Calculated properties

## La8NiZn7C8 (Cm)
r2SCAN meta-GGA results
formation energy: -0.32 eV per atom

## Fe30Pd23 (R-3, no. 148)
r2SCAN meta-GGA results
atomic volume: 13.5 Å³/atom

## cubic indium(III) oxide
r2SCANh results
theoretical smallest valence-to-conduction band separation at the same k-point: 2.49 eV
mass per unit volume: 7.11 g/cc
energy above the convex hull of competing phases: -537 meV atom⁻¹
experiment: band gap = 2.8 eV (cubic), density = 7.18 g/cm³ (cubic, 298 K)

## Ti47AgIn16 (Cm, no. 8)
r2SCAN meta-GGA results
atomic volume: 18.3 Å³/atom

## Zn2TiO4 (P4322), interstitial S
r2SCAN, against HSE06's band edges results
donor transition level below the conduction band minimum: 1.95 eV
acceptor CTL w.r.t. VBM: 3.44 eV
trap depth of the deepest defect level, relative to the nearest band edge: 1.95 eV

## Ti8NiCu3 (P4/mmm, no. 123)
r2SCAN meta-GGA results
remark: the magnetic order is undecided
maximum local moment m_max: 0.25 μB
μ0M: 0.00 T
absolute DOS spin polarization at EF: 0.00 %
energy of the lowest non-ferromagnetic order relative to the ferromagnetic state: -4 meV per magnetic atom

## Li2Ca (Fd-3m, no. 227)
r2SCAN meta-GGA results
bulk modulus: 16 GPa

## LiMg2IO6 (R3, no. 146)
r2SCAN meta-GGA results
atomic volume: 10.7 Å³/atom

## Cd4TeSe2S (I-42m, no. 121)
HSE06 hybrid DFT results
atomic volume: 29.5 Å³/atom

## LaMo2Si2C (P4/mmm, no. 123)
r2SCAN meta-GGA results
formation energy: -0.51 eV per atom

## TcCuAl2 (P4/mmm, no. 123)
r2SCAN meta-GGA results
modulus of elasticity in shear: 107 GPa
Young's modulus (Y): 267 GPa

## TaRh4Al5 (P4/mmm)
r2SCAN meta-GGA results
atomic volume: 13.9 Å³/atom

## AgCu2SbTe4 (I-42m)
r2SCAN meta-GGA results
modulus of elasticity in shear: 18 GPa
Young's modulus (Y): 49 GPa

## Nd4PdO7 (P-1, no. 2)
r2SCAN meta-GGA results
remark: 4f levels left out
theoretical band gap: 1.33 eV

## Ga8CrV7O24 (P-3m1, no. 164)
r2SCAN+U results
formation energy: -2.29 eV per atom

## Fe4AlGe (C2/m, no. 12)
r2SCAN meta-GGA results
modulus of elasticity in shear: 71 GPa
Young's modulus (Y): 184 GPa

## Hf3Nb2Al3 (P6_3/mcm, no. 193)
DFT (PBEsol) results
atomic volume: 18.4 Å³/atom

## FeCu3Al6 (P3m1)
r2SCAN meta-GGA results
rms Fermi velocity: 5.27 10⁵ m/s
ωp,a: 4.09 eV
unscreened plasma frequency along b: 4.09 eV
ħω_p,c: 1.83 eV

## La6Sn3O2 (I4/mmm, no. 139)
r2SCAN meta-GGA results
formation energy: -1.70 eV per atom

## GdNi2Sn(331) (Fm-3m, no. 225)
r2SCAN meta-GGA results
E_surf: 1.14 J/m2

## silver copper sulfide (Pnma, no. 62)
r2SCAN meta-GGA results
mass per unit volume: 6.33 g/cc
energy above the convex hull of competing phases: 17 meV atom⁻¹
cohesion energy: 3.42 eV per atom
experiment: AgCuS (stromeyerite, Cmcm): density = 6.194 g/cm³ (X-ray density)

## Sr2ZnAsP (Cmc21)
r2SCAN+rVV10 results
formation energy: -1.14 eV per atom

## CuCd2GaS4 (Cm, no. 8)
r2SCAN meta-GGA results
modulus of elasticity in shear: 23 GPa
Young's modulus (Y): 61 GPa

## Sr5CaAl2O8F2 (Fmm2, no. 42)
r2SCAN meta-GGA results
mass per unit volume: 4.68 g/cc
energy above the convex hull of competing phases: 9 meV atom⁻¹
cohesion energy: 5.74 eV per atom